Simulation summary

At the HSE06 level, a vanadium atom occupying a bismuth lattice site in rhombohedral Bi$_{2}$Te$_{3}$ (R-3m, #166) shows a nearest-neighbour distance d$_{NN}$ of V (neighbour: Te), charge 0 of 2.81 angstrom, a magnitude of the V displacement from its lattice site for defect charge 0 of 0.29 angstrom, a nearest-neighbour distance d$_{NN}$ of V (neighbour: Te), charge -1 of 2.88 angstrom and a magnitude of the V displacement from its lattice site for defect charge -1 of 0.24 angstrom.
According to r2SCAN, interstitially incorporated Zr in amorphous Ta$_{4}$N (inserted into the largest voids, then relaxed, average over sites) (remark: this method missed its lab check; a learned potential made the glass; single hops understate the barrier to diffusion) has an activation energy of the lowest-barrier elementary jump of 2.44 eV and a solution energy at the transition state of the lowest-barrier hop (bulk Zr reference) of 2.75 eV.
According to optB88-vdW//rev-vdW-DF2, Al(CH3)2Cl adsorbed on Al-terminated θ-CuAl2(001) precovered with 1.1 iPr-amd per nm² (1.83 nm² cell, iPr-amd: N,N'-diisopropylacetamidinate) (remark: the same calculation in rev-vdW-DF2 missed its lab check on clean surfaces) has an adsorption energy, with more negative values meaning stronger binding of -1.49 eV.
At the TASK on r²SCAN+rVV10 geometries level, a shorted capacitor of tetragonal (P4mm) KNbO3 (001) between NbO2-ended SrNbO3(001) electrodes (17 cation planes thick, ending in KO, cubic perovskite SrNbO3 strained to fit the film, started as one domain, polarity named as it started) (remark: not checked against measurements; the film split into two opposed domains, so its polarization and field are only means; sensitive to the k-mesh; carriers spilled into the film in r2SCAN+rVV10, so barriers and fields reflect a pinned band edge, not the interface; rough, as the potential in the film isn't linear) shows an E$_{⊥}$ in the film (normal to the film plane, negative if opposing P) of 0.1 MV/cm.
According to r²SCAN on a learned potential's geometries, one carbon atom introduced into the amorphous Ta$_{50}$Si$_{20}$N$_{30}$ structure (averaged over structural models) (remark: a learned potential made the glass; too high, as those sites weren't relaxed in DFT) has a median ΔE$_{site}$ of the other sites above the global-minimum site of 2.65 eV.
At the HSE06 level, a missing Si atom close to the SiO$_{2}$/Si(111) heterointerface (d = 4.0 Å into Si from interface 1, 4 bonded Si neighbours) (remark: one site in one model; this method missed its lab check) shows an isotropic 29Si hyperfine parameter at the most spin-polarized atom in charge state -1 of -411.8 MHz.
At the r²SCAN-D4//ωB97X-D3(BJ) level, the gas-phase dissociation Ni(OH)(dmamp) → Ni(OH) + dmamp (dmamp: 1-dimethylamino-2-methyl-2-propoxo) (remark: not checked against measurements; the double hybrid and the other functionals disagree) shows a ΔE$_{diss}$(0 K) of 4.45 eV.
At the PBEsol on HSE06 geometries level, a manganese atom occupying an aluminum lattice site (Mn$_{\mathrm{Al}}$) in AlN (charge 0, spin 2, about C3v symmetry, nucleus: Al with 4 N at 1.86 to 1.90 Å, 3.13 Å from the atom with the most spin, mean of 6 alike) shows a ²⁷Al quadrupolar coupling constant of 2.20 MHz and a spin-up minus spin-down electron count in the atom's Voronoi cell of 0.017 electrons.
According to PBE0-D4//rev-vdW-DF2, solid Pt(C8H11O2)2 (C8H11O2 has SMILES CC(=O)C1=C([O-])CCCC1) (molecular crystal, space group Pbca, 4 formula units per primitive cell, hypothetical packing copied from the Pd analogue) (remark: the same calculation in rev-vdW-DF2 missed its lab check on differences between like compounds) has a magnitude of the static lattice energy (vibrations neglected) of 152.8 kJ mol⁻¹, a heat of sublimation at 298 K (approximated as static energy − 2RT) of 147.9 kJ mol⁻¹ and a D4 London dispersion contribution to the sublimation energy (no vibrations) of 158.5 kJ mol⁻¹.
According to r2SCAN, the recoil ejection of O from the surface of clean m-HfO$_{2}$(-111) (recoil of the topmost O atom (2 O-Hf bonds to the surface) at 50° to the outward normal, random open azimuth, 1.31 nm² supercell at 0 K) (remark: not checked against measurements) has an unrelaxed removal energy of neutral O (all atoms fixed) of 9.85 eV.
According to ωB97X-D3(BJ), gas-phase ligand exchange between Sn(CH$_{3}$)$_{4}$ and SiCl(CH$_{3}$)$_{3}$ to form Sn(CH$_{3}$)$_{3}$Cl and Si(CH$_{3}$)$_{4}$ has an entropy of reaction at 298 K and 1 bar of -4.0 J/(mol K) and a ΔZPE of reaction of 1.2 kJ mol⁻¹.
According to HSE06, a gold atom occupying a gallium lattice site (Au$_{\mathrm{Ga}}$) in GaN (charge +1, spin 3/2, about C3v symmetry, nucleus: Au with 4 N at 2.12 Å, part of the defect and with the most spin) (remark: transition-metal guests' couplings missed their lab check; the orbital term is left out, and may be large) has a ¹⁹⁷Au hyperfine A-tensor eigenvalue closest to zero of -141 MHz, a principal component of the ¹⁹⁷Au HFC tensor with the middle absolute value of -142 MHz, a ¹⁹⁷Au principal hyperfine coupling constant of largest magnitude of -142 MHz and a core-polarisation part of the ¹⁹⁷Au Fermi-contact coupling of -37.4 MHz.
According to r2SCAN, a complex of substitutional boron and an oxygen interstitial (B$_{\mathrm{Ge}}$–O$_{\mathrm{i}}$) in Ge (at the measured lattice, charge -1, C1 but nearly Cs symmetry, local vibrational mode: the 5th highest of 5) has a ν$_{harm}$(¹⁸O) − ν$_{harm}$(¹⁶O) for isotopic substitution of the defect O of -1.9 cm^-1.
At the binary-encounter-Bethe (BEB) theory on G0W0 levels//ωB97X-D3(BJ) level, gaseous PO(OMe)2 (name: dimethoxooxophosphorus) (remark: not checked against measurements) shows an electron-impact total ionization cross section (TICS) at 70 eV of 13.5 Å², an electron-impact total ionization cross section (TICS) at 100 eV of 13.5 Å², an electron-impact total ionization cross section (TICS) at 200 eV of 11.2 Å², an electron-impact total ionization cross section (TICS) at 500 eV of 6.80 Å² and an electron-impact total ionization cross section (TICS) at 1000 eV of 4.17 Å².
At the PBEsol ΔSCF on r²SCAN+rVV10 geometries level, a surface Zn atom (bonded to 3 F and O, and to Cl of the adsorbate; 1.3 Å below the adsorbate-free surface's top heavy atom) beside intact adsorbed MoO2Cl2 on wurtzite ZnO(10-10) face after fluorination to 11.9 F atoms per nm² (at a coverage of 0.75/nm²) (remark: its lab check passed, but had no case like this; the surface is metastable, as it has a lower form; partly dissociated, with a bond stretched by over 18%; its calibration, in a metal, may not carry over; at best metastable, as a reacted form is lower; a bond of the surface opens) shows a binding energy E$_{b}$ of the zinc 2p3/2 level with respect to the vacuum level of the surface without adsorbates (calibrated to one measured line) of 1027.98 eV.
According to r2SCAN, an O atom (bonded to 1 Ga and 2 Zn; 3.30 Å from the defect) at an O vacancy holding two H (charge 0; as two H on metals; the missing O was bonded to 4 Zn; nearest metals Zn at 1.8 Å, Zn at 2.1 Å, Zn at 2.4 Å, Zn at 2.8 Å and Ga at 3.4 Å) in amorphous oxide with a metal composition of In:Ga:Zn = 1:3:6 (remark: not checked against measurements; a learned potential made the glass; with the core hole its sign may differ) has an initial-state oxygen 1s core-electron binding energy minus its mean value in the film without defects of -0.33 eV and an initial-state O 1s core-level binding energy shift relative to the same atom in the defect-free structure of 0.12 eV.
At the HSE06-D3(BJ)//r²SCAN+rVV10 level, the etch step (*Si)3Si(OH) + HF(g) → (*Si)2SiF(OH) + *SiH (HF breaking the Si-Si back bond) on Si(111) surface with each topmost Si atom capped by a single OH (in-plane cell area of 1.15 nm²) (remark: its k-points omit Γ, so the gap may be too wide) shows a calculated initial thin-slab band gap including surface states of 1.74 eV, a vacuum-referenced highest occupied eigenvalue of the slab prior to the step of -4.92 eV, a slab LUMO energy vs. vacuum before the reaction step of -3.18 eV and a calculated E$_{gap}$ (thin slab, incl. surface states, products adsorbed) of 1.82 eV.
At the r²SCAN+rVV10 level, a shorted capacitor of polar (Pca21) Hf0.5Zr0.5O2 (001) between O-ended RuO2(100) electrodes (8 cation planes thick, ordered alloy, rutile RuO2 strained to fit the film, abrupt single-domain model, polarization counted from cubic fluorite, with 1/2 O removed and 1/2 N added for each outermost cation at its top interface, polarized away from the top interface, planes counted from the interface that the polarization points away from) (remark: not checked against measurements; an electrode reconstructed) shows a DOS at the Fermi level in cation layer 1 of 0.039 per eV per cation, a DOS at the Fermi level in cation layer 2 of 0.0019 per eV per cation, a DOS at the Fermi level in cation layer 3 of 0.00015 per eV per cation, a DOS at the Fermi level in cation layer 4 of 1.1e-05 per eV per cation, a DOS at the Fermi level in cation layer 5 of 1.1e-05 per eV per cation and a DOS at the Fermi level in cation layer 6 of 0.00014 per eV per cation.
At the r²SCAN+rVV10//rev-vdW-DF2 level, the reaction H$_{2}$* + Cl* -> HCl* + H* on aluminum/iridium-terminated IrAl(110) precovered with 7.8 Cl/nm² (A = 1.02 nm²) (remark: not checked against measurements; the layer rearranges into a higher form than its reference, and a lower one may exist) shows a ΔE$_{r}$ (each adsorbed species calculated separately) of -0.68 eV.
According to HSE06 on r²SCAN geometries, an O atom (bonded to 3 In and 1 Zn; 3.18 Å from the defect) at an O vacancy holding two H (charge 0; as two H on metals; the missing O was bonded to 3 In; nearest metals In at 1.8 Å, In at 2.3 Å, In at 2.4 Å, In at 3.1 Å and In at 3.3 Å) in a-InZnO (In:Zn = 5:1) (remark: such values missed their lab check; a learned potential made the glass) has a ¹⁷O C_Q of 2.39 MHz.
At the HSE06 ΔSCF on r²SCAN geometries level, a complex of a nitrogen atom occupying a carbon lattice site and silicon on the carbon site (N$_{\mathrm{C}}$–Si$_{\mathrm{C}}$) in 4H-SiC (4H polytype, charge +1, on the C site with 4 Si at 1.89 Å and the C site with 4 Si at 1.88 to 1.90 Å, atom: C with 4 Si at 1.88 to 1.91 Å, 3.0 Å from the defect) (remark: such values missed their lab check) shows a C 1s core-level shift relative to the same site in the perfect crystal of 0.58 eV and a C 1s BE shift referenced to the mean over C sites in the pristine host of 0.60 eV.
According to HSE06, a Si vacancy with added 2 H near the interface of Si4O5N2 on Si(001) (1.0 Å into the Si from interface 1) (remark: one site in one model; not checked against measurements) has a −ΔE for the capture of 2 free H atoms, with q = +1 before and after capture of 5.62 eV.
According to HSE06 on r²SCAN geometries, an O atom (bonded to 1 In and 3 Ga; 2.93 Å from the defect) at interstitial H (charge -1; as H on metal; nearest metals Ga at 1.7 Å, In at 2.2 Å, Ga at 2.8 Å, Zn at 2.9 Å and In at 3.0 Å) in amorphous oxide with a metal composition of In:Ga:Zn = 2:3:1 (remark: such values missed their lab check; a learned potential made the glass; usually not the lowest form at this charge; includes a lasting rearrangement of the glass) has a ¹⁷O C_Q of -2.74 MHz.
According to r²SCAN on r²SCAN+rVV10 geometries, intact adsorbed ZrCp(NMe2)3 on bare Al(111) (coverage 0.91 per nm²) (remark: partly dissociated, with a bond stretched by over 18%) has an adsorbate-modified work function of 2.87 eV.